Computed values

When the reactant complex of the gas-phase ligand exchange NiHCl + BH3 → NiH2 + BH2Cl (triplet) is calculated with ωB97X-D3(BJ), the Mayer bond order of the extra hydrogen–boron bond connecting the two reactant fragments is 0.68, the sum of Hirshfeld atomic charges Σq over the fragment from reactant 1 is 0.10 e and the spin density summed over the first reactant's atoms is 1.78.